First-principles data

| crystal | space group | functional | remark | result |
|---|---|---|---|---|
| ordered Na0.5Li1.5BeTe0.5S1.5 | Cm | HISS | - | orientationally averaged effective hole mass (harmonic average) 0.743 m₀; highest Γ-point phonon frequency of the simulation cell 626.8 cm-1 |
| WSc2N4 | Fddd | TASK | - | orientationally averaged effective hole mass (harmonic average) 0.963 m₀ |
| ordered BiSI0.25Cl0.75 | P3m1 | r2SCAN+D3(BJ) | doubtful | orientationally averaged effective hole mass (harmonic average) 1.197 m₀ |
| SnCa2Se3 | P-3m1 | WC | - | orientationally averaged effective hole mass (harmonic average) 0.347 m₀ |